{"formula": "amorphous multicomponent oxide with In, Ga and Zn cations in a mole ratio of 1:3:6", "case": "O atom (bonded to 1 Ga and 3 Zn; 2.63 Å from the defect) at interstitial H (charge -1; as H on metal; nearest metals Ga at 1.6 Å, Zn at 2.1 Å, In at 2.7 Å, Zn at 3.2 Å and Ga at 3.3 Å)", "xc": "LAK on r2SCAN geometries", "remark": "such values missed their lab check; a learned potential made the glass; usually not the lowest form at this charge; includes a lasting rearrangement of the glass; the sign means little, as η is near 1", "¹⁷O quadrupolar coupling constant C_Q [MHz]": 2.40}
{"formula": "SiHCl3* dissociation to SiCl3* + H* on Si-terminated PtSi(011) (cell axes ordered b < a < c)", "xc": "optB88-vdW//rev-vdW-DF2", "remark": "the same calculation in rev-vdW-DF2 missed its lab check", "reaction barrier measured from the adsorbed reactant [eV]": 0.38, "ETS relative to the gas-phase reactant [eV]": -0.11}
{"formula": "the reaction Co(Cp)* → Co(cyclo[CCHCHCHCH])* + H* on Si-terminated CoSi2(111) precovered with 2.0 Co(Cp) per nm²", "case": "1.49 nm² cell", "xc": "harmonic transition-state theory on r2SCAN+rVV10//rev-vdW-DF2", "remark": "the same calculation in rev-vdW-DF2 missed its lab check on clean surfaces' barriers; only an estimate, as no saddle converged", "base-10 logarithm of the forward reaction rate constant in s⁻¹ at 200 °C": -6.6, "base-10 logarithm of the forward reaction rate constant in s⁻¹ at 300 °C": -3.2, "base-10 logarithm of the forward reaction rate constant in s⁻¹ at 400 °C": -0.8, "log10 of the reverse rate constant in s⁻¹ at 300 °C, per site at unit coverages": -0.9}
{"formula": "HfO2:Ti (Pca2₁, Ti on 18.8% of cation sites)", "case": "unstressed, a single quasi-random Hf26Ti6O64 supercell, uniform P reversal in which polar and spacer layers trade places", "xc": "HSE06 on r2SCAN+rVV10 geometries", "calculated band gap Eg (at the transition state) [eV]": 4.80}
{"formula": "dehydrated amorphous SiO2 surface exposing strained silicon atoms and bearing 1.4 free OH groups per square nanometer", "case": "surface Si atom (bonded to 4 O, and to P of the adsorbate; 1.5 Å below the adsorbate-free surface's top heavy atom) beside intact adsorbed PH3, adsorbed at an areal density of 0.69/nm²", "xc": "HSE06 ΔSCF on r2SCAN+rVV10 geometries", "remark": "its lab check passed, but had no case like this; one small patch, and a learned potential made the glass; the surface is metastable, as it has a lower form", "Si 2p3/2 BE (vs. E_vac of the adsorbate-free surface, one-point calibration to experiment) [eV]": 109.36, "binding energy offset of the silicon 2p3/2 photoemission peak from the substrate's own peak [eV]": 0.51}
{"formula": "the second transition state in the aqueous cleavage of the B-F bond of [B(OH)2F-F]⁻ by water", "case": "3 further explicit waters, in pure water, dissociative path; at this point: B-O forms", "xc": "B3LYP-D4/C-PCM", "distance between the central B and the leaving F [Å]": 3.423, "unsigned wavenumber of the imaginary mode [cm-1]": 238, "length of the forming B–O bond [Å]": 1.973, "angle θ between the incipient bond and the bond to the leaving group (LG) [deg]": 86}
{"formula": "dissociative (e,2e) reaction of gas-phase LuBr yielding Lu⁺ and atomic Br", "xc": "PBE0-D3(BJ)//ωB97X-D3(BJ)", "remark": "not checked against measurements; includes a large, rough spin-orbit shift", "thermochemical onset at 0 K [eV]": 10.38}
{"formula": "hydrogen interstitial defect in a-Ga-Zn-O, Ga/Zn = 1/5", "case": "model 5 (150 atoms/cell), Fermi level at EC, reservoir ½H2", "xc": "HSE", "remark": "a learned potential made the glass; the activation energy is too high, to judge by measurements", "formation plus migration energy for long-range diffusion, from the lowest-energy site, charge state +1 [eV]": 0.54}
{"formula": "adlayer of Cp on Ni/Si-terminated NiSi(010) (axes b < a < c)", "case": "cell cross-section 1.16 nm^2", "xc": "r2SCAN+rVV10//rev-vdW-DF2", "remark": "not checked against measurements", "mean formation energy per adsorbate at 0.9 per nm², against CH4(g) and H2(g) [eV]": 4.59, "mean formation energy per adsorbate at 1.7 per nm², against CH4(g) and H2(g) [eV]": 4.84, "mean formation energy per adsorbate at 2.6 per nm², against CH4(g) and H2(g) [eV]": 4.98, "mean formation energy per adsorbate at 3.5 per nm², against CH4(g) and H2(g) [eV]": 5.22}
{"formula": "Si(111) with one H on each top Si atom", "case": "etch step (*Si)3SiF + H2O(g) → (*Si)2SiF(OH) + *SiH (H2O breaking the Si-Si back bond), 1.15 nm^2 surface supercell", "xc": "r2SCAN+rVV10", "Si-O separation at the saddle point (bond formed in the reaction) [Å]": 1.78, "Si-H separation at the saddle point (bond formed in the reaction) [Å]": 1.79, "O-H separation at the saddle point (bond broken in the reaction) [Å]": 1.18, "Si-Si interatomic distance at the saddle point, a bond the reaction breaks [Å]": 3.02, "lower bound on the imaginary frequency of the transition state [cm-1]": 972}
{"formula": "TiSi2", "sg": "Fddd", "case": "free-standing 0.64 nm thick (001) film, with a the shortest axis and c the longest, 3 atomic layers, with 5.1 F atoms/nm² adsorbed in an ordered layer on the top face, 300 K, current along [100]", "xc": "PBEsol on rescaled r2SCAN geometries", "remark": "not checked against measurements; functionals differ widely on its moments", "ballistic conductance per unit width [G₀/nm]": 3.96, "area-specific ballistic conductance G_bal/A [×10¹⁵ S/m²]": 0.482, "specific ballistic conductance (G/A) divided by its bulk value": 0.717, "electrical conductivity normalized to the bulk value for the same constant relaxation time": 0.354, "ballistic conductance relative to the clean film along the same crystal direction": 0.774}
{"formula": "isolated system of one neutral zinc atom and one neutral gallium atom", "case": "energies in the center-of-mass system, collision at zero impact parameter, lowest state found", "xc": "scalar-relativistic LDA", "remark": "not checked against measurements", "distance of closest approach at 1000 eV [Å]": 0.561, "distance of closest approach at 3000 eV [Å]": 0.3923}